Calculated properties

| compound | symmetry | system | theory | remark | result |
|---|---|---|---|---|---|
| rhenium | P63/mmc | vacancy-mediated migration of Pd, substitutional on the Re site, paired with V_Re | RPBE on r2SCAN geometries | not checked against measurements | in-plane migration barrier, (001) plane 1.72 eV; upper bound on the migration barrier for three-dimensional diffusion 1.87 eV; maximum saddle-point energy of the dopant-moving jumps, with the lowest dopant–vacancy pair as zero 1.72 eV; impurity–vacancy binding energy (positive if attractive) 0.11 eV |
| baddeleyite-type hafnium oxide | - | Os_Hf center, charge 0, spin 1, about C1 symmetry, nucleus: O with 3 Hf at 2.07 to 2.13 Å, 2.71 Å from the atom with the most spin | HSE | - | ¹⁷O A-tensor eigenvalue of smallest magnitude -8.96 MHz; oxygen-17 hyperfine interaction tensor eigenvalue with the middle absolute value -9.10 MHz; principal component of A(¹⁷O) with the largest absolute value -19.9 MHz; core-polarisation term of the isotropic ¹⁷O HFCC 2.64 MHz |
| the gas-phase reaction CrBr3 → CrBr2 + Br | - | - | CCSD(T)//PBE0-D3(BJ) | the program warned about an electronic state | ΔH_diss(298 K) of the bond 226.4 kJ/mol |
| amorphous SiO2 with a surface OH density of 4.1 nm⁻² | - | band of the N-C stretch of CH2 bonded to C and N (mixed with the N-C stretch of CH3 bonded to N; C-C stretch of CH3 bonded to C; the 2nd highest in wavenumber of 3 such; one mode per cell) at the reacting site before the step O-H* + O-Hf(NEtMe)3* → (O)2Hf(NEtMe)2* + HNEtMe (earlier: Hf(NEtMe)4 binds at O-H and loses NEtMe as HNEtMe), simulation cell of 1.5 nm² | GGA-PBEsol | such values missed their lab check in r2SCAN+rVV10; one small patch, and a learned potential made the glass | ν̃_harm 1130 1/cm |
| CF2C(O)CHC(CF3)O* → CF3C(O)CHC(CF)O* + F*, Al/Cu-terminated η2-CuAl(001), axes b < c < a | - | - | harmonic transition-state theory on rev-vdW-DF2 | this method missed its lab check on barriers; no saddle, as the path falls straight to the products | log₁₀ of the forward rate constant kf (s⁻¹) at 200 °C 12.2; log₁₀ of the forward rate constant kf (s⁻¹) at 300 °C 12.3; log₁₀ of the forward rate constant kf (s⁻¹) at 400 °C 12.4; log10 of the reverse rate coefficient in s⁻¹ per surface site at 300 °C, for unit coverages of the reacting species -4.2 |
| In-Ga-O in the amorphous phase (In:Ga at. ratio 1:2) | - | Ga atom (bonded to 5 O; 3.34 Å from the defect) at interstitial H (charge -1; as a hydroxyl; nearest metals Ga at 2.4 Å, Ga at 2.5 Å, Ga at 2.7 Å, Ga at 2.8 Å and In at 3.2 Å) | r²SCAN | such values missed their lab check; a learned potential made the glass; it may ionize in a larger cell; metals trap two of the electrons, and in HSE06 such forms are almost never as stable as charge +1 | ⁷¹Ga NMR quadrupolar coupling parameter C_Q -12.2 MHz; electric-field-gradient (EFG) asymmetry η 0.51 |
| In-Zn-O in the amorphous phase (In:Zn at. ratio 1:2) | - | Zn atom (bonded to 5 O; to 4 O without the defect; 3.57 Å from the defect) at an O vacancy (charge 0; the missing O was bonded to 1 In and 2 Zn; nearest metals Zn at 1.6 Å, Zn at 1.6 Å, In at 1.9 Å, Zn at 3.3 Å and Zn at 3.4 Å) | HSE06 on r2SCAN geometries | such values missed their lab check; a learned potential made the glass | nuclear quadrupole coupling constant C_Q of ⁶⁷Zn -22.9 MHz |
| CH3-terminated Si(111) (one CH3 per surface Si atom) | - | Xe atom (no bond to the surface) of reacted XeF2 (split into Xe (with no bond to the surface), CH3F (with CH3 from the slab, with no bond to the surface) and F (on Si)), adsorbate coverage of 0.87 per nm² | r2SCAN on r2SCAN+rVV10 geometries | other products may be lower | Xe Bader charge (ground state) 0.01 e; Bader charge on Xe in the core-hole state, including the charge of the hole 0.97 e; extra electrons in the adsorbate's Bader volumes with the core hole relative to the ground state (overestimate of charge transfer) 0.05 |
| Ge4SeS3 | P-1 | O_Se center, ordered alloy, elemental reference states for all atomic chemical potentials | rev-vdW-DF2 with HSE06 band edges | not checked against measurements | defect formation energy at mid-gap -1.51 eV; q minimizing the formation energy E_f(q) at EF = Eg/2 above the VBM 0.00 e |
| zinc-blende GaSb | F-43m | Bi on Ga's site | r2SCAN+rVV10 with HSE06 band edges | - | q_min (lowest stable charge state) 0.00 e |
| In interstitial near the amorphous HfO2/amorphous In3GaZn2O8 interface | - | distance 0.7 Å into a-In3GaZn2O8 from interface 1, bonding: 5 O (q = +3), 1 Hf + 3 O + 1 Zn (q = +1) | HSE | one site in one model | net spin moment, q = +3 0.00 Bohr magnetons; d(In–O), shortest bond of the In atom, q = +3 2.058 Å; Q(In) from IAO analysis, charge state +3 1.10 e |
| cyclo[CH2CH2CH2CH2CH2]* -> cyclo[CH2CH2CH2CH2CH]* + H* on Si-terminated Mo5Si3(110) | - | - | r2SCAN+rVV10//rev-vdW-DF2 | the same calculation in rev-vdW-DF2 missed its lab check | barrier height from the adsorbed reactant to the transition state 1.02 eV; transition-state energy relative to the gas-phase reactant 0.55 eV |
| initially clean Al(110) surface with F at a coverage of 6.7 × 10¹⁴ cm⁻² | - | recoil ejection of AlF from the surface, AlF with 4 Al-F bonds to the surface given 8.25 eV of translational energy straight out along the normal, its Al starting 1.64 Å under the highest atom, single run in a 0.90 nm² cell at 0 K | r2SCAN molecular dynamics | - | highest force resisting detachment of AlF from the surface 6.72 eV/Å; vertical displacement of AlF at maximum force 0.84 Å; polar ejection angle θ of AlF at the moment of escape 2 °; E_trans,∥(AlF) on clearing the surface 0.00 eV; rotational and vibrational kinetic energy of AlF on leaving the surface 0.16 eV; slab kinetic energy as AlF clears the surface 1.88 eV |
| amorphous multicomponent oxide with In, Ga and Zn cations in a mole ratio of 1:1:4 | - | interstitial H (charge 0; as H on metal; nearest metals Zn at 1.8 Å, Zn at 1.9 Å, Zn at 2.9 Å, Zn at 2.9 Å and Ga at 3.2 Å) | HSE | not checked against measurements; a learned potential made the glass | ½[ε(q+1/q) − ε(q/q−1)], positive if this form is never stable, counting only the hydride at -1 2.03 eV |
| clean Au(111) | - | ordered monolayer of the phosphonic acid C12H24F3O3P (R-PO(OH)2 → RPO3H* + ½ H2, R = 12,12,12-trifluorododecyl), surface density 3.43 molecules per nm², 1 in each cell | rev-vdW-DF2 | this kind of calculation missed its lab check; such changes were mostly too negative; without the herringbone reconstruction | work function change upon coating -0.07 eV |
| CF4 on clean In0.5Ga0.5As(110) | - | undissociated, 0.69 molecules/nm² | r2SCAN+rVV10 | the alloy is an ordered stand-in | surface preparation energy (distortion to the adsorption geometry) 0.00 eV; ΔE_def of the adsorbate 0.01 eV; interaction energy of the deformed adsorbate and surface -0.25 eV; dispersion component of the adsorption energy from the nonlocal correlation functional -0.16 eV; adsorption-induced change in zero-point energy 0.01 eV; highest harmonic wavenumber of the adsorbate 1255 1/cm |
| gas-phase dissociative electron attachment e⁻ + W(CO)5(py) → W(CO)4(py)⁻ + CO | - | py: pyridine | B2GP-PLYP-D3(BJ)//ωB97X-D3(BJ) | not checked against measurements | minimum energy thermochemically required for the reaction at 0 K 0.40 eV |
| In-Ga-O in the amorphous phase (In:Ga at. ratio 1:1) | - | Ga atom (neighbours O at 1.79, 1.87, 1.87 and 2.00 Å; nearest metal In at 3.01 Å; 2.3 Å from the defect) at an O vacancy (charge +2; the missing O was bonded to 1 In and 3 Ga; nearest metals Ga at 2.2 Å, Ga at 2.3 Å, Ga at 2.3 Å, In at 2.7 Å and Ga at 3.0 Å) | LAK on r2SCAN geometries | such values missed their lab check; a learned potential made the glass | ⁷¹Ga NMR quadrupolar coupling parameter C_Q 36.0 MHz; electric-field-gradient (EFG) asymmetry η 0.59 |
| molybdenum | Im-3m | cleavage through a sheet of Bi on Mo sites in the (100) plane, 2.52 Bi atoms/nm² (1 per 4 primitive surface cells), charge-neutral supercell, cleaved between atomic layers 1.58 Å apart | RPBE on rescaled r2SCAN geometries | the same calculation in r2SCAN missed its lab check; may be of another magnetic state | relaxed ΔW_sep per Bi atom (bulk-to-surface E_seg, negative if embrittling) -4.35 eV; relative shift of the relaxed separation work from the pure-crystal value -29.0 % |
| aqueous reaction Y(OH)2(H2O)-OSi(OH)3 + HF (Y–O cleavage, Y silicate cluster model) | - | explicit solvation by 3 further H2O, 1 mol dm⁻³ etchant, mechanism in which the metal first coordinates the new ligand | ωB97M-V/SMD//B3LYP-D4 | this method missed its lab check; includes the metal's uptake of water; the metal may hold too few waters; forms with a further bridge, which can be much lower, were left out | electronic energy change from separated reactants to the intermediate in which the metal has gained a ligand other than water and the bond is still intact -171.5 kJ/mol; electronic energy of the yttrium–oxygen bond cleavage transition state (TS2) referenced to the infinitely separated reactants -135.2 kJ/mol |
| CH3 adsorbed on Ru(10-15) precovered with 2.4 Me-amd per nm² | - | 1.69 nm² cell, Me-amd: N,N'-dimethylacetamidinate | rev-vdW-DF2 | - | net charge of the adsorbed species by Bader analysis -0.35 e; change in work function due to adsorption -0.09 eV; highest harmonic vibrational frequency of the adsorbate 2759 1/cm |
| interstitial hydrogen near the Si(001)/SiO2 interface (model 2) | - | d = 1.3 Å into Si from interface 1, 2-fold Si coordination for q = +1, 1-fold for q = -1 | HSE | one site in one model; this method missed its lab check | Hubbard U of the defect level, U_eff, with q = 0 as the middle charge state 0.33 eV |
| gallium nitride | - | Vac_N-Al_Ga pair, spin state with total moment 1 μB for defect charge +2 and 0 μB for defect charge +1 | DD-r2SCAN | one charge is never the lowest (negative U); the pair isn't bound at some charges | mass-weighted displacement ΔQ between charge states +2 and +1 3.34 amu^½ Å; maximum atomic displacement between charge states +2 and +1 0.21 Å |
| hexagonal 4H-SiC(11-20), initially bare, with Br adsorbed at 3.7 per nm² | - | reaction HBr(g) → Br(surface) + 1/2 H2(g), cell area 1.07 nm² | rev-vdW-DF2//r2SCAN+rVV10 | r2SCAN+rVV10 missed its lab check on metals | mean energy of reaction for building up this coverage from zero -1.29 eV |
| amorphous multicomponent oxide with In, Ga and Zn cations in a mole ratio of 5:1:6 | - | O atom (bonded to 2 In and 2 Zn; to 1 In and 3 Zn without the defect; 2.50 Å from the defect) at an O vacancy (charge +2; the missing O was bonded to 1 In and 2 Zn; nearest metals In at 2.2 Å, Zn at 2.7 Å, Zn at 2.8 Å, Zn at 2.8 Å and Zn at 3.0 Å) | HSE06 on r2SCAN geometries | such values missed their lab check; a learned potential made the glass; includes a lasting rearrangement of the glass | ¹⁷O NMR quadrupolar coupling parameter C_Q -3.05 MHz |
| surface reaction Al(N(CH3)2)Cl2(ads) → Al(N(CH3)2)Cl(ads) + Cl(ads) on RuAl(110) with Al/Ru termination | - | - | harmonic transition-state theory on RPBE//rev-vdW-DF2 | - | log₁₀ of the forward rate constant kf (s⁻¹) at 200 °C 11.2; log₁₀ of the forward rate constant kf (s⁻¹) at 300 °C 11.5; log₁₀ of the forward rate constant kf (s⁻¹) at 400 °C 11.7; log10 of the reverse rate coefficient in s⁻¹ per surface site at 300 °C, for unit coverages of the reacting species 11.4; log10 of the reactive sticking coefficient at 300 °C 0.0 |
| zinc-blende ZnS(110) with 1 H2S per top Zn (⅓ dissociated into SH and H) | - | surface S atom (bonded to H and Zn, and to Hf of the adsorbate; accepting an H bond from S, donating an H bond to S; level with the adsorbate-free surface's top heavy atom) beside reacted HfCl4 (turned into Cl4H2HfS (with H2S from the slab, on S and Zn)), adsorbate coverage of 0.82 per nm² | HSE06 ΔSCF on r2SCAN+rVV10 geometries | its lab check passed, but had no case like this; the surface is metastable, as it has a lower form; other products may be lower | S 2p3/2 core-level binding energy (CLBE, from the surface's pre-adsorption vacuum level, aligned to one measured peak) 167.16 eV; S 2p3/2 chemical shift referenced to the substrate's own S 2p3/2 line 0.80 eV |
| baddeleyite (zirconia) | - | Sc_Zr-Al_Zr pair, charge -1, spin 1/2, about C1 symmetry, nucleus: Sc with 7 O at 2.06 to 2.37 Å, part of the defect, 2.37 Å from the atom with the most spin | r2SCAN on HSE06 geometries | transition-metal guests' couplings missed their lab check; this charge is never the stable one | isotropic component of the ⁴⁵Sc hyperfine interaction -11.3 MHz; b(⁴⁵Sc) (where A∥ = a + 2b) 0.29 MHz |
| Al2O3/Al0.25Ga0.75N(0001) interface with a nearby nitrogen vacancy | - | 3.5 Å into the Al0.25Ga0.75N from interface 2, the N face, (000-1), of Al0.25Ga0.75N against Al2O3, at a site bonded to 4 Ga, Fermi level at the VBM of Al0.25Ga0.75N, against N2 molecules | HISS | one site in one model; not converged with the cell's size; not checked against measurements | defect formation energy in charge state +3 -2.50 eV |
| Y2O3(111) (bixbyite phase, fluorinated, 3.1 μ-F/nm²) + 3.1 adsorbed HF/nm² | - | cell area 1.94 nm² | r2SCAN+rVV10 | a rebuilt layer, which a real surface needn't reach | q_Y from Bader analysis before modification, averaged over surface Y that will bond to 1 added F 2.22 e; average Bader charge on surface Y atoms with 1 added F, after surface modification 2.25 e; avg. length of intact Y–F/Y–O back bonds, before modification, surface Y binding 1 added F 2.279 Å; mean interatomic distance along the retained back-bonds between surface Y bound to 1 newly introduced F and its F and O neighbours, following modification 2.328 Å |
| borophosphosilicate glass with three B and two P to 14 Si (modelled as Si28B6P4O75) | - | reaction Si-O + CH3OH → Si-OCH3 + H-O of one molecule with one Si-O bond, at one 1.6 Å bond picked as typical, with the attacked Si bonded to 4 O, and the leaving O to 2 Si at an angle of 138° to the bond, at the transition state | r2SCAN+rVV10 | the glass is a bond-switching model; a higher saddle may lie on the way | q_Bader(attacked Si) 3.26 e; q_Bader(leaving O) -1.53 e; QTAIM charge of the molecule's O atom -1.32 e; Bader charge q(H) of the transferred atom 0.64 e |
| free-standing (001) slab of monoclinic (P21/c) Hf0.5Zr0.5O2 with 6 cation layers | - | Hf and Zr in alternate planes, 2×1 cell, bare, doped with 1 La for Hf and 1 interstitial H per 53 Å² cell, dopants in the second cation layer at the face with the lower vacuum level before doping | r2SCAN+rVV10 | not checked against measurements; includes a move of the H to the surface; the k-mesh can miss a band edge | ionisation energy at the face with the higher vacuum level before doping 8.06 eV; ionisation energy at the face with the lower vacuum level before doping 7.29 eV; EA at the face with the higher vacuum level prior to doping 3.74 eV; EA of the face with the lower vacuum level before doping 2.96 eV; calculated band gap (counting any surface states) 4.33 eV |